Task: estimate the hybrid DFT (HSE06) result for Sr4Hf3O10 (space group I4/mmm) (at 5 GPa).
Answer: theoretical smallest direct gap 5.557 eV